DFT results

ZnNa2Si3O8 (P2_1, monoclinic) / r2SCAN (remark: signs depend on the cell's orientation) / d23 (SHG) 0.15 pm/V / d16 (SHG) 0.08 pm/V / d14 (SHG) 0.07 pm/V / d22 (SHG) -0.01 pm/V
Zn2Sr2O2SeS (P3m1, trigonal) / r2SCAN (remark: signs depend on the cell's orientation) / d33 (SHG) 4.46 pm/V / d22 (SHG) 0.74 pm/V / d31 (SHG) 0.62 pm/V
γ-eucryptite (LiAlSiO4) (Pc) / r2SCAN (remark: signs depend on the cell's orientation) / d33 (SHG) -0.23 pm/V / d11 (SHG) 0.13 pm/V / d31 (SHG) 0.12 pm/V / d13 (SHG) -0.12 pm/V / d12 (SHG) -0.07 pm/V / d32 (SHG) 0.06 pm/V
CrN2 (P-6m2, hexagonal) / r2SCAN (remark: signs depend on the cell's orientation) / d22 (SHG) -50.9 pm/V